Within DFT (r2SCAN), MgCoO3 [R-3] is found to have an atomic volume of 9.3 Å³ per atom.
Within rVV10, a nanosheet of Zr3Ti2S10 [C2/m] (2 layers) is found to have an E_vac − E_VBM of 6.33 eV.
Within DFT (PBEsol), Ba4Na4Se3SF4 [I4mm] is found to have a formation enthalpy of -2.37 eV/atom.
VRh4Pt4 [I4/mmm] was studied in PET-OMat-S (machine-learned potential) (remark: without LO-TO splitting), where its highest optical phonon frequency at Γ equals 238 cm-1.
HfZrAg [I4mm] was studied in DFT (PBEsol), where its density of states N(E) averaged over approximately EF ± 0.2 eV equals 0.517 states/eV per atom and its mean carrier speed at the Fermi energy equals 4.401 10⁵ m/s.
Within r²SCAN+rVV10, neutral antisite germanium on the nickel sublattice (4-fold site) in Ca2AuNi3Ge4 [P-4m2] (30-atom cell, from the pure elements) is found to have a ΔEf of 0.11 eV.
Within hybrid DFT (HSE06), a substitutional silicon impurity at the aluminum site (site 2 of 5) in Ga3Al5P5As3 [Cm] (10% Si) (remark: doubtful) is found to have a net spin magnetic moment per cell of 0.000 Bohr magnetons and a highest spin magnetic moment among all atomic sites of 0.000 Bohr magnetons.
Within r²SCAN+SOC, the (101) face of Pt3Ga [I4/mcm] (9.0 Å film) (remark: doubtful: it includes the strain energy of another functional's geometry) is found to have a surface energy γ of 1.63 J m-2.